Simulation summary

[SevenNet-0 (machine-learned potential)] Sc2YN3 (scandium yttrium nitride) (No. 164): V/N = 12.6 A^3/atom
[rVV10] Cs2Se (cesium selenide) (No. 194): electron effective mass m* = 0.26 m_0
[DFT-PBEsol] GeTi3O8 (No. 149), under uniaxial strain of -1.5% in the [0001] direction: lowest q = 0 optical phonon frequency ν_opt (minus sign if imaginary) = -39.50 cm-1
[DFT-PBEsol] Mo4Cr2CN5 (No. 156), (0001) plane strained biaxially by -1.2%: near-Fermi-level density of states (DOS, window half-width ≈ 0.4 eV) = 0.528 states/eV per atom, total energy per atom referenced to zero strain = 6.009 meV/atom, direction-averaged in-plane stress σip (positive for tension) = -8.495 GPa
[DFT-PBEsol] Mo5RuAl2 intermetallic (No. 115), (110) plane strained biaxially by +1.6%: cell parameter a = 4.901 Å, c-axis lattice parameter = 4.995 Å, density = 8.790 g/cm^3, mean nearest-neighbor separation = 2.523 Å, d_min(Al–first shell) = 2.717 Å, longest Al–X distance (X = first-shell neighbor) = 2.797 Å
[DFT-PBE] Ba2SrTi3O9 (P3m1), -1.5% biaxial strain in the (001) plane (remark: doubtful: the cells may differ in a second way, such as a distortion that only some of them made, so their differences needn't come from the stated change): total energy per atom referenced to zero strain = 5.099 meV/atom, direction-averaged in-plane stress σip (positive for tension) = -4.245 GPa
[DFT-PBE] CsLaAl2Ge2 (Pmm2), +2.4% biaxial strain in the (001) plane: V/N = 28.9 A^3/atom
[LDA (VWN)] Co2NiFe (I4/mmm): magnetic moment = 1.56 μ_B/atom
[MACE-MPA-0 (machine-learned potential)] YSc3GaN5 (yttrium scandium gallium nitride) (No. 107): lowest q = 0 optical phonon frequency ν_opt (minus sign if imaginary) = -198.2 cm-1
[DFT-PBEsol] Hf3TaC4 (Pm-3m): lowest q = 0 optical phonon frequency ν_opt (minus sign if imaginary) = 153.3 cm-1
[DFT-r2SCAN] bütschliite K2CaC2O6, (0001) plane strained biaxially by +3% (remark: doubtful): orientationally averaged effective hole mass (harmonic average) = 2.521 m_0
[RPBE] NaNbO3 (sodium niobium oxide) (No. 33) (remark: doubtful: it includes the strain energy of another functional's geometry): energy relative to the Pm-3m phase = 4.42 meV/atom